First-principles data

Compound	Symmetry	System	Functional	Remark	Dipolar ⁶³Cu hyperfine coupling A<sub>dip</sub> (A∥ = A<sub>iso</sub> + 2A_dip) [MHz]
cubic boron nitride	F$\bar{4}$3m	Cu on the B site, charge 0, spin 1, about C2v symmetry, nucleus: Cu with 4 N at 1.79 to 1.82 Å, part of the defect and with the most spin	PBEsol on HSE06 geometries	transition-metal guests' couplings missed their lab check; the orbital term is left out, and may be large	46.3